Computed values

Task: estimate the MACE-MPA-0 (machine-learned potential) result for trigonal TiNb3Mo2C3 in P3m1.
Answer: bulk modulus 235 GPa

Task: estimate the PBEsol result for trigonal TaWSi2C4 in P3m1.
Answer: bulk modulus 225 GPa

Q: What does LDA give for tetragonal Sr2PBr in I41/amd?
A: The bulk modulus is 39 GPa.

Q: What does MACE-MPA-0 (machine-learned potential) give for CeCuOSe in P4/nmm?
A: The bulk modulus is 72 GPa.

Task: estimate the PET-OMAD-S (machine-learned potential) result for rhombohedral Sc2In2YN5 in R-3m.
Answer: bulk modulus 178 GPa

Task: estimate the HSE06 result for orthorhombic Mn2GeSe4 in Cmmm (remark: not the ground state).
Answer: bulk modulus 51 GPa

Task: estimate the PET-OMAD-S (machine-learned potential) result for tetragonal Cs2ZnCl2Br2 in I4/mmm.
Answer: bulk modulus 17 GPa

Task: estimate the HSE06 result for monoclinic VPtGe in P21/m.
Answer: bulk modulus 210 GPa

Q: What does PET-OMat-S (machine-learned potential) give for orthorhombic HfZr2TiN4 in Pmm2?
A: The bulk modulus is 242 GPa.

Task: estimate the PBEsol result for orthorhombic TaMoAu in Cmmm.
Answer: bulk modulus 230 GPa

Task: estimate the MACE-MPA-0+D3(BJ) (machine-learned potential) result for triclinic ZnCdHgO3 in P1.
Answer: bulk modulus 104 GPa

Task: estimate the PET-MAD-S 1.6 (machine-learned potential) result for monoclinic Sn2PbSiO8 in C2/m.
Answer: bulk modulus 196 GPa

Q: What does MACE-MPA-0 (machine-learned potential) give for rhombohedral Ag2TlPBr6 in R-3?
A: The bulk modulus is 13 GPa.

Q: What does HISS give for orthorhombic Tl2SCl6 in Immm?
A: The bulk modulus is 16 GPa.

Task: estimate the vdW-DF2 result for cubic K2PtF6 in Fm-3m.
Answer: bulk modulus 28 GPa

Task: estimate the PBEsol result for orthorhombic K2NaLiTeSe in I212121.
Answer: bulk modulus 21 GPa

Q: What does HSE06 give for monoclinic Mg5HgO6 in C2/m?
A: The bulk modulus is 158 GPa.

Task: estimate the PET-OMat-S (machine-learned potential) result for tetragonal Hg4SSe2Te in P4/mmm.
Answer: bulk modulus 48 GPa

Q: What does HSE06 give for monoclinic Ta2SiGe in P2/m?
A: The bulk modulus is 186 GPa.

Task: estimate the PET-OMAD-S (machine-learned potential) result for tetragonal NbRh2Pd in P4/mmm.
Answer: bulk modulus 243 GPa

Task: estimate the PET-OMat-S (machine-learned potential) result for orthorhombic MgCd4SSe4 in Imm2.
Answer: bulk modulus 46 GPa

Task: estimate the MACE-MPA-0 (machine-learned potential) result for hexagonal SrCu2Al9 in P6/mmm.
Answer: bulk modulus 67 GPa

Q: What does SevenNet-0 (machine-learned potential) give for rhombohedral RbIrF6 in R-3m?
A: The bulk modulus is 15 GPa.

Task: estimate the EAM (force field) result for monoclinic TaW2Mo in Pm.
Answer: bulk modulus 264 GPa